Simulation summary

When AuNaCs2S2 (space group C2/m) is calculated with r2SCAN, the magnetic moment is 0.00 μB per atom.
When Sn4CuTlTe5 (space group I-4) is calculated with r2SCAN, the magnetic moment is 0.00 μB per atom.
When NiBaN (space group P42/mmc) is calculated with r²SCAN+rVV10, the magnetic moment is 0.00 μB per atom.
We ran r²SCAN+rVV10 on NaAsSe2 (space group Pm) and found that its magnetic moment is 0.00 μB per atom.
When ScTl2NaCl6 (space group Fm-3m) is calculated with r2SCAN, the magnetic moment is 0.00 μB per atom.
When SbCl4F (space group I-4) is calculated with r²SCAN+rVV10, the magnetic moment is 0.00 μB per atom.
When CH (space group P-3m1) is calculated with r²SCAN+rVV10, the magnetic moment is 0.00 μB per atom.
We ran PBE on PbCdNa (space group P4/nmm) and found that its magnetic moment is 0.00 μB per atom.
We ran r²SCAN+rVV10 on TmTe2 (space group P4/nmm) (remark: 4f moments left out) and found that its magnetic moment is 0.00 μB per atom.
When Nb2InCS2 (space group P-3m1) is calculated with r²SCAN+rVV10, the magnetic moment is 0.00 μB per atom.
We ran r2SCAN on Pt2PdZnO6 (space group Cmmm) and found that its magnetic moment is 0.00 μB per atom.
We ran LDA on Cd5B3O9Br (space group Cm) and found that its magnetic moment is 0.00 μB per atom.
When Li9Na3As4 (space group Pm-3m) is calculated with r2SCAN, the magnetic moment is 0.00 μB per atom.
When TiHf4Si3O16 (space group Cm) is calculated with r²SCAN+rVV10, the magnetic moment is 0.00 μB per atom.
When In4RbBr5 (space group P4/mmm) is calculated with r2SCAN, the magnetic moment is 0.00 μB per atom.
When BeNaRbI4 (space group Pnma) is calculated with r2SCAN, the magnetic moment is 0.00 μB per atom.